Q: What does TASK on r2SCAN geometries give for P63mc 4H-SiC with 1.56% substitution of Si by Ga (7.6×10²⁰ cm⁻³) (periodic array of neutral dopants, site beside 4 C (hexagonal), at the undoped r2SCAN lattice, site symmetry 3m, no spin-orbit coupling) (remark: not checked against measurements; another form is close in energy, and other methods may prefer it)?
A: The doping-induced valence band edge shift (aligned at the host cores) is 0.100 eV, the spectral weight retained by the valence band edge is 85 %, the Ga character of the VBM is 3.4 %, the ΔE_CBM (doped minus undoped, host cores aligned) is 0.057 eV, the spectral weight retained by the conduction band edge is 99 % and the Ga share of the CB edge is 0.6 %.